Calculations on Rh₂CdIn in P4/mmm with PET-OMat-S (machine-learned potential) yield a stiffness matrix element C44 of 81.38 GPa, a ν (Hill average) of 0.304, a polycrystalline P-wave velocity of 4.582 km/s, an aggregate shear-wave velocity VS of 2.429 km/s and a Debye temperature (elastic) of 315.1 K.

With PET-OMat-S (machine-learned potential), we obtain for Ba4CuPdO6 in C2/m a GH of 39.43 GPa, a VRH-averaged elastic modulus E of 102.0 GPa, a ν (Hill average) of 0.294, a polycrystalline P-wave velocity of 4.629 km/s, an aggregate shear-wave velocity VS of 2.501 km/s and a Debye temperature (elastic) of 317.7 K.